Calculated properties

crystal  symmetry  method  remark  calculated band gap [eV]
orthorhombic FeAg₂Br₄  Cmmm  r2SCAN  doubtful: the cells may be in different spin or electronic states, so their differences needn't come from the stated change  0.5